Calculated properties

Within r²SCAN, F$_5$HgRb (No. 12) is found to have an average vibrational frequency of the rubidium atoms of 73 cm⁻¹, an average vibrational frequency of the mercury atoms of 143 cm⁻¹ and an average vibrational frequency of the fluorine atoms of 250 cm⁻¹.

Within r2SCAN+U, F$_5$FeLi$_2$ (No. 15) is found to have an average vibrational frequency of the lithium atoms of 346 cm⁻¹, an average vibrational frequency of the iron atoms of 275 cm⁻¹ and an average vibrational frequency of the fluorine atoms of 291 cm⁻¹.

Within r2SCAN+U, NiO$_4$Pt (No. 65) is found to have a phonon band centre of 401 cm⁻¹, a Debye temperature from the mean lattice vibrational frequency of 769 K, a max. phononic bandgap width of 14 cm⁻¹, a ZPE of 74.6 meV atom⁻¹ and a specific heat at constant volume at 298 K of 0.340 J g⁻¹ K⁻¹.

Ca3TeSe2 (P-3m1) was studied in r2SCAN+rVV10, where its average vibrational frequency of the calcium atoms equals 173 cm⁻¹, its average vibrational frequency of the tellurium atoms equals 100 cm⁻¹ and its average vibrational frequency of the selenium atoms equals 125 cm⁻¹.

Fe$_2$K$_3$O$_4$ (No. 43) was studied in r2SCAN+U, where its average vibrational frequency of the potassium atoms equals 143 cm⁻¹, its average vibrational frequency of the iron atoms equals 231 cm⁻¹ and its average vibrational frequency of the oxygen atoms equals 356 cm⁻¹.

CsNa$_2$Cl$_3$·2H$_2$O (No. 15) was studied in r²SCAN, where its average vibrational frequency of the cesium atoms equals 53 cm⁻¹, its average vibrational frequency of the sodium atoms equals 164 cm⁻¹, its average vibrational frequency of the oxygen atoms equals 359 cm⁻¹, its average vibrational frequency of the hydrogen atoms equals 1660 cm⁻¹ and its average vibrational frequency of the chlorine atoms equals 124 cm⁻¹.

Ba$_2$Ge (No. 62) was studied in r²SCAN, where its average vibrational frequency of the barium atoms equals 68 cm⁻¹ and its average vibrational frequency of the germanium atoms equals 102 cm⁻¹.

zinc-blende indium arsenide was studied in r2SCAN+rVV10, where its average vibrational frequency of the indium atoms equals 121 cm⁻¹ and its average vibrational frequency of the arsenic atoms equals 173 cm⁻¹.